DFT results

compound; space group; case; method; remark; result; expt.
Sb2Se3; Pnma; -; vdW-DF-cx; doubtful: it includes the strain energy of another functional's geometry; ΔHf -0.28 eV per atom; formation enthalpy = -0.26678 eV/atom (298.15 K)
half-Heusler ZrCoBi; -; (110) face, 4.4 Å thick; HSE03; -; calculated Eg 0.56 eV; -
PtNi3Al4; Cmmm; (100) surface, 5.8 Å film; DFT (PBEsol); -; density of states within about 0.2 eV of the Fermi energy 0.469 states/eV per atom; -
MnP-type PtSi; -; (010) face, 3.6 Å thick; DFT (PBE); -; E_surf 1.09 J/m²; -